DFT results

## an isolated pair of neutral Br and Sb atoms, lowest electronic state found, relative to the separate atoms
scalar-relativistic PBE0 results
remark: not checked against measurements
potential energy of interaction with the atoms 2.2 Å apart: -2.085 eV
potential energy of interaction with the atoms 2.4 Å apart: -2.776 eV

## isolated neutral Cr–Sb atom pair, lowest electronic state found, relative to the separate atoms
scalar-relativistic r2SCAN results
remark: not checked against measurements
potential energy of interaction with the atoms 0.3 Å apart: 7861.0 eV
potential energy of interaction with the atoms 0.35 Å apart: 5303.3 eV
potential energy of interaction with the atoms 0.4 Å apart: 3717.7 eV
potential energy of interaction with the atoms 0.45 Å apart: 2694.4 eV
potential energy of interaction with the atoms 0.5 Å apart: 1983.7 eV
potential energy of interaction with the atoms 0.6 Å apart: 1074.2 eV

## isolated neutral Y–Hf atom pair, lowest electronic state found, relative to the separate atoms
scalar-relativistic ωB97M-V results
remark: not checked against measurements
potential energy of interaction with the atoms 0.8 Å apart: 575.6 eV
potential energy of interaction with the atoms 0.9 Å apart: 354.6 eV
potential energy of interaction with the atoms 1 Å apart: 222.0 eV

## Ar–Ar pair (neutral atoms, isolated), lowest electronic state found, relative to the separate atoms
scalar-relativistic Hartree-Fock results
remark: the same calculation in r2SCAN missed its lab check on noble gases' repulsion below 80 eV
potential energy of interaction with the atoms 2.8 Å apart: 0.353 eV
potential energy of interaction with the atoms 3 Å apart: 0.175 eV
potential energy of interaction with the atoms 3.25 Å apart: 0.072 eV

## isolated neutral Mo–Os atom pair, lowest electronic state found, relative to the separate atoms
scalar-relativistic MP2 results
remark: not checked against measurements; lacks spin-orbit coupling, which matters here
potential energy of interaction with the atoms 1.2 Å apart: 76.94 eV
potential energy of interaction with the atoms 1.3 Å apart: 43.04 eV
potential energy of interaction with the atoms 2 Å apart: -2.556 eV

## isolated neutral He–Bi atom pair, lowest electronic state found, relative to the separate atoms
scalar-relativistic PBE0 results
remark: not checked against measurements; lacks spin-orbit coupling, which matters here
potential energy of interaction with the atoms 3.25 Å apart: 0.038 eV

## isolated neutral S–Pb atom pair, lowest electronic state found, relative to the separate atoms
scalar-relativistic Hartree-Fock results
remark: not checked against measurements; lacks spin-orbit coupling, which matters here
potential energy of interaction with the atoms 1 Å apart: 158.4 eV
potential energy of interaction with the atoms 1.1 Å apart: 104.3 eV
potential energy of interaction with the atoms 1.2 Å apart: 69.57 eV
potential energy of interaction with the atoms 1.3 Å apart: 46.38 eV
potential energy of interaction with the atoms 1.4 Å apart: 30.42 eV
potential energy of interaction with the atoms 1.5 Å apart: 19.31 eV

## isolated neutral S–Ag atom pair, lowest electronic state found, relative to the separate atoms
scalar-relativistic MP2 results
remark: not checked against measurements
potential energy of interaction with the atoms 0.6 Å apart: 793.8 eV
potential energy of interaction with the atoms 0.7 Å apart: 483.1 eV
potential energy of interaction with the atoms 0.8 Å apart: 289.6 eV
potential energy of interaction with the atoms 0.9 Å apart: 173.1 eV
potential energy of interaction with the atoms 1 Å apart: 105.6 eV
potential energy of interaction with the atoms 1.1 Å apart: 65.57 eV

## isolated neutral Ir–Au atom pair, lowest electronic state found, relative to the separate atoms
scalar-relativistic CCSD(T) results
remark: not checked against measurements; lacks spin-orbit coupling, which matters here
potential energy of interaction with the atoms 1.2 Å apart: 131.7 eV
potential energy of interaction with the atoms 1.3 Å apart: 84.23 eV
potential energy of interaction with the atoms 1.4 Å apart: 53.46 eV
potential energy of interaction with the atoms 1.5 Å apart: 33.57 eV
potential energy of interaction with the atoms 2 Å apart: 1.176 eV
potential energy of interaction with the atoms 2.2 Å apart: -1.273 eV

## isolated neutral H–C atom pair, lowest electronic state found, relative to the separate atoms
scalar-relativistic ωB97M-V results
remark: not checked against measurements
potential energy of interaction with the atoms 0.05 Å apart: 1333.5 eV
potential energy of interaction with the atoms 0.07 Å apart: 867.2 eV
potential energy of interaction with the atoms 0.1 Å apart: 535.3 eV
potential energy of interaction with the atoms 0.125 Å apart: 390.2 eV
potential energy of interaction with the atoms 0.15 Å apart: 298.5 eV
potential energy of interaction with the atoms 0.2 Å apart: 190.1 eV

## isolated neutral Mg–Xe atom pair, lowest electronic state found, relative to the separate atoms
scalar-relativistic Hartree-Fock results
remark: not checked against measurements
potential energy of interaction with the atoms 3 Å apart: 0.695 eV
potential energy of interaction with the atoms 3.25 Å apart: 0.436 eV
potential energy of interaction with the atoms 3.5 Å apart: 0.270 eV
potential energy of interaction with the atoms 3.75 Å apart: 0.165 eV
potential energy of interaction with the atoms 4 Å apart: 0.099 eV

## isolated neutral S–Sb atom pair, lowest electronic state found, relative to the separate atoms
scalar-relativistic PBE0 results
remark: not checked against measurements
potential energy of interaction with the atoms 1.2 Å apart: 60.42 eV
potential energy of interaction with the atoms 1.3 Å apart: 39.74 eV
potential energy of interaction with the atoms 1.4 Å apart: 25.12 eV
potential energy of interaction with the atoms 1.5 Å apart: 14.88 eV
potential energy of interaction with the atoms 1.6 Å apart: 7.858 eV
potential energy of interaction with the atoms 1.8 Å apart: 0.113 eV